According to r2SCAN, Sr2B2O5 (strontium pyroborate) [P21/c] has an εs of 7.

At the r2SCAN level, the magnesium phosphide MgP2 [Pna21] shows an εs of 8.